Q: What does PBEsol on r²SCAN+rVV10 geometries give for the Mo/o-ZrO2/Mo stack in short circuit ((001)-oriented Pca2_1 film, (110)-oriented metal) (8 cation planes thick, bcc Mo strained to fit the film, abrupt single-domain model, polarization counted from cubic fluorite, with 1/2 O added and 1/2 H added for each outermost cation at its top interface, polarized away from the top interface) (remark: not checked against measurements; includes any change in the interface's reconstruction)?
A: The uncorrected OH incorporation energy at the interface, relative to the stoichiometric interface and to O2 and H2 at 0 K is -4.35 eV per OH added.

Task: estimate the PBEsol result for a single Mg adatom at a close-packed step of Ta(110).
Answer: step attachment energy at the ascending step edge, relative to the terrace (negative if bound to the step) -0.465 eV

Task: estimate the r²SCAN+rVV10//rev-vdW-DF2 result for Al(CH3)2Cl on the Al/Cu-terminated η2-CuAl(001) surface, with a the longest and b the shortest cell axis (remark: the same calculation in rev-vdW-DF2 missed its lab check).
Answer: adsorption energy, with more negative values meaning stronger binding -1.83 eV and ΔEf [Al(s), CH4(g), HCl(g), H2(g) reference] -1.61 eV

Q: What does r²SCAN+rVV10//rev-vdW-DF2 give for CHOH(ads) → CH(ads) + OH(ads) on Mo/Si-terminated t-MoSi2(110) (remark: the same calculation in rev-vdW-DF2 missed its lab check)?
A: The ETS − EIS, with the adsorbed reactant as initial state is 0.13 eV.

Q: What does r²SCAN ΔSCF on r²SCAN+rVV10 geometries give for a C atom (in C2H6N; bonded to 3 H and N; one of 2 alike) of reacted ZrCp(NMe2)3 (split into C9H17N2Zr (on Mo and O) and C2H6N (on Mo)) on 0.5 ML O(3-fold hollow)/Mo(110)-(2×1) (coverage 0.89 per nm²) (remark: not checked against measurements; other products may be lower)?
A: The C 1s XPS chemical shift vs. C bonded to 3 H and N in gas-phase CpZr[N(CH3)2]3 (adsorbate-free surface work function added) is -0.43 eV.

Q: What does optB86b-vdW give for a HfSSe (S-Hf-Se from the bottom) on HfS2 bilayer sliding from AbC AcB to AbC BaC stacking (sites lettered from the bottom, anions in capitals, strained to a common lattice) (remark: not checked against measurements)?
A: The lattice constant is 3.640 Å, the electrostatic potential step change (top − bottom, in vacuum) is -72.7 mV and the switchable vertical polarization in 2D (half the absolute difference in areal dipole density between the two states) is 0.322 pC/m.

Task: estimate the RPBE on r²SCAN geometries result for In at an Zr site in a-Zr41Si11N48 (mean over sites) (remark: not checked against measurements; a learned potential made the glass; some hops differ from the host atom's; sites were chosen for an easy hop of the host's atom).
Answer: vacancy binding energy, Eb, with a neighbouring Zr vacancy (positive if attractive) -0.13 eV

Q: What does harmonic transition-state theory on r²SCAN+rVV10//rev-vdW-DF2 give for the reaction C6H6* → cyclo[CCHCHCHCHCH]* + H* on Si-terminated tetragonal WSi2(112) precovered with 14.5 Si per nm² (1.24 nm² cell) (remark: the same calculation in rev-vdW-DF2 missed its lab check on clean surfaces' barriers; the layer rearranges into a lower form than its reference; an adsorbed state may be short-lived; the search may have missed a lower arrangement of the layer)?
A: The log10 kf(200 °C) in s⁻¹ is 2.3, the log10 kf(300 °C) in s⁻¹ is 4.3 and the log10 kf(400 °C) in s⁻¹ is 5.7.

Q: What does CCSD(T) with a fixed core hole on r²SCAN+rVV10 geometries give for a C atom (bonded to O and 2 C) of gaseous acetone (isolated molecule)?
A: The C 1s binding energy shift relative to C bonded to 4 H in gas-phase CH4 is 2.89 eV.

Task: estimate the HSE06//r²SCAN+rVV10 result for the removal of one surface atom as GeCl(g) on O adsorbed at 7.2 per nm² on Cl-terminated Ge(111) (one Cl on each top Ge) (1.25 nm² cell) (remark: not checked against measurements; a rebuilt layer, which a real surface needn't reach; an upper bound).
Answer: ΔE_removal at the most favorable site found, with any ligands drawn from the surface 4.83 eV

Q: What does PBEsol give for Ruddlesden-Popper Sr4Ti3O10 with 2 Zr for Ti in 2 formula units (lowest arrangement found, stress-free, space group P21/c, the ideal Ruddlesden-Popper cell's axes a ≤ b) (remark: not checked against measurements; the Ruddlesden-Popper cell can't hold tilts that may lower it)?
A: The lattice parameter a is 3.949 Å, the unit-cell edge length b is 3.949 Å, the lattice parameter c is 28.431 Å, the volume per f.u. is 221.73 Å3, the average cation–anion–cation bond angle between linked octahedra is 167.1 deg and the greatest deviation of any interaxial angle from 90° is 0.1 deg.

Task: estimate the rev-vdW-DF2 result for the band of the O-H stretch of hydrogen-bonded OH bonded to Ga and In (the lower in wavenumber of 2 such; one mode per cell) at the reacting site after the step O-H* + WF6 → O-WF5* + HF on amorphous InGaZnO4 with a surface OH density of 6.9 nm⁻² (1.2 nm² cell) (remark: not checked against measurements; one small patch, and a learned potential made the glass; the product may have lower forms).
Answer: out-of-plane IR intensity per cell 12 km/mol

Q: What does ωB97X-D3(BJ) give for the gas-phase silylation Hf(N(CH3)2)3Cp + SiH4 → Hf(N(CH3)2)2(SiH3)Cp + HN(CH3)2?
A: The activation entropy ΔS‡ at 298 K and 1 bar for the singlet pathway from isolated reactants is -158.8 J/(mol K) and the ΔZPE‡ (singlet, relative to separated reactants) is 11.4 kJ mol⁻¹.

Q: What does r²SCAN ΔSCF on r²SCAN+rVV10 geometries give for an N atom (bonded to 2 C and Ti, and to Zr of the surface; one of 2 alike) of intact adsorbed Ti(NMe2)4 on bare, unpassivated (-111) surface of the monoclinic polymorph of ZrO2 (coverage 0.75 per nm²) (remark: not checked against measurements)?
A: The N 1s core-level shift with respect to N bound to 2 C and Ti in gaseous Ti(NMe2)4 is -0.20 eV, the initial-state part of the N 1s shift (relative to N bonded to 2 C and Ti in gaseous Ti(NMe2)4) is 0.84 eV and the final-state (screening) part of the N 1s shift (relative to N bonded to 2 C and Ti in gaseous Ti(NMe2)4) is -1.04 eV.

Task: estimate the harmonic transition-state theory on r²SCAN+rVV10//rev-vdW-DF2 result for the reaction RhH(CO)4* → Rh(CO)4* + H* on Rh(111) precovered with 7.9 O per nm² (1.01 nm² cell) (remark: the same calculation in rev-vdW-DF2 missed its lab check on clean surfaces' barriers; the layer rearranges into a higher form than its reference, and a lower one may exist; the search may have missed a lower arrangement of the layer; the saddle is mainly another motion than the bond's breaking; the slab's lower magnetic state isn't used; may be too fast, as any rise to the separated fragments isn't counted).
Answer: log10 of the reactive sticking coefficient at 300 °C, neglecting site blocking by the layer 0.0

Q: What does RPBE on r²SCAN geometries give for the Zn_i defect in NiSi2 (Fm-3m) (remark: not checked against measurements; it pushes an atom of Si off its site)?
A: The E_sol(Zn) vs. bulk Zn is 3.20 eV.

Q: What does LC-ωPBE-D3(BJ)/SMD//B3LYP-D4 give for the aqueous cleavage of the Si-O bond of Si-OH at a corner of the cube Si8O12, whose other corners bear H (a cluster model of SiO2) by H3PO4 (3 further explicit waters, etchant at 1 mol/L, associative path) (remark: this method missed its lab check)?
A: The Gibbs energy change ΔG for forming the prereaction complex from the separated reactants at 25 °C is 12.3 kJ mol⁻¹, the Gibbs energy of activation Δ‡G for TS1 measured from the isolated reactants (formation of the Si-O bond, 25 °C) is 60.3 kJ mol⁻¹, the Gibbs free energy of the first intermediate (adduct) relative to the separated reactants at 25 °C is 52.4 kJ mol⁻¹, the relative Gibbs energy of the adduct INT2 (25 °C, separated reactants as zero) is 65.5 kJ mol⁻¹, the free energy of the third transition state (Si-O bond breaking) with respect to the isolated reactants at 25 °C is 69.6 kJ mol⁻¹ and the product-complex free energy at 25 °C, referenced to the free reactants is 12.0 kJ mol⁻¹.

Task: estimate the r2SCAN result for a freestanding 0.97-nm-diameter nanowire oriented along the [0001] direction of Al3Pt2 (P-3m1) (24 atoms per repeat, as Al14Pt10).
Answer: N(EF) 0.328 states/(eV atom)

Q: What does r2SCAN give for Au-doped Σ13 (320)[001] symmetric tilt grain boundary in fcc Cu (one solute atom per 0.69 nm²) (remark: not checked against measurements)?
A: The surface segregation energy from a substitutional site in bulk Cu, solute at its most stable site on either fracture surface (negative if bound) is -0.69 eV.

Q: What does r²SCAN on HSE06 geometries give for a N_O-P_Si pair in O4SiZr (I4_1/amd) (charge +1, spin 1/2, about Cs symmetry)?
A: The sum of N atomic spin populations is 0.81 electrons, the sum of O atomic spin populations is 0.20 electrons, the sum of P atomic spin populations is 0.01 electrons, the sum of Si atomic spin populations is 0.00 electrons and the sum of Zr atomic spin populations is -0.02 electrons.

Task: estimate the r2SCAN result for P replacing N at a screw-type threading dislocation with a c-type Burgers vector in AlN (P6_3mc) (Burgers vector [0001], line along [0001], lowest core structure found, one defect per 10.0 Å of line).
Answer: nearest-neighbor distance of P in bulk, q = 0 2.19 Å, Löwdin atomic charge on P in the bulk (q = 0) -0.51 e and relaxation volume Ω_rel in the bulk for charge state 0 15.2 Å3

Q: What does HISS give for N_O point defect close to the interface of amorphous SiO2 on amorphous InGaZnO4 (0.3 Å into the amorphous SiO2 from interface 1, at a site bonded to 1 In + 1 Si + 1 Zn) (remark: one site in one model; a metastable level in HSE06; includes a wider rearrangement of the stack; not converged with the cell's size; the same calculation in HSE06 missed its lab check)?
A: The +3/+2 trap level above the valence band edge of amorphous InGaZnO4 is 2.70 eV, the +2/+1 trap level above the valence band edge of amorphous InGaZnO4 is 1.59 eV and the 0/-1 trap level above the valence band edge of amorphous InGaZnO4 is 2.67 eV.

Q: What does PBEsol give for a single adatom of Ti at a step of type A (square microfacet) on Pd(111) (remark: the adatom is metastable, as it's lower once it enters or rearranges the surface)?
A: The step attachment energy at the ascending step edge, relative to the terrace (negative if bound to the step) is -1.121 eV.

Task: estimate the HSE06 result for a La_Hf-Sn_Hf pair in m-HfO2 (charge 0, spin 1/2, about C1 symmetry, nucleus: O with 1 O at 2.14 Å and 3 Hf at 2.16 to 2.18 Å, with the most spin).
Answer: oxygen-17 hyperfine interaction tensor eigenvalue closest to zero 29.0 MHz, ¹⁷O A-tensor eigenvalue of intermediate magnitude 29.7 MHz, largest-magnitude principal value of the ¹⁷O hyperfine tensor -254 MHz and core-polarization contribution to the ¹⁷O isotropic hyperfine coupling constant 80.9 MHz